Calculated properties

## InSeF (#12), mobile holes (h⁺)
HSE06 with spin–orbit coupling results
S (300 K, doping 1e+18 cm⁻³): 566 uV/K
S (300 K, doping 1e+19 cm⁻³): 369 uV/K
S (300 K, doping 1e+20 cm⁻³): 185 uV/K
S (300 K, doping 1e+21 cm⁻³): 50 uV/K

## BaTeS3 (Pnma), electrons
HSE06 with spin–orbit coupling results
S (300 K, doping 1e+18 cm⁻³): -596 uV/K
S (300 K, doping 1e+19 cm⁻³): -399 uV/K
S (300 K, doping 1e+20 cm⁻³): -204 uV/K
S (300 K, doping 1e+21 cm⁻³): -46 uV/K

## SrYAgSeS2 (Cmcm), holes
HSE06 with spin–orbit coupling results
S (300 K, doping 1e+18 cm⁻³): 489 uV/K
S (300 K, doping 1e+19 cm⁻³): 296 uV/K
S (300 K, doping 1e+20 cm⁻³): 144 uV/K
S (300 K, doping 1e+21 cm⁻³): 56 uV/K

## Sr₂Pd₃O₈ (#166), negative charge carriers (e⁻)
r2SCAN with spin–orbit coupling results
remark: The undoped crystal's own electrons and holes change the coefficient by 10 μV/K or more up to 10¹⁸ per cm³ at 600 K and up to 10¹⁹ at 900 K, and the second set's often at heavier doping and lower temperature too. Those values hang on the gap, and on giving electrons and holes the same relaxation time. r2SCAN usually makes a gap too narrow. HSE06 gives these bands a gap of 2.35 eV
S (300 K, doping 1e+18 cm⁻³): -721 uV/K
S (300 K, doping 1e+19 cm⁻³): -523 uV/K
S (300 K, doping 1e+20 cm⁻³): -324 uV/K
S (300 K, doping 1e+21 cm⁻³): -127 uV/K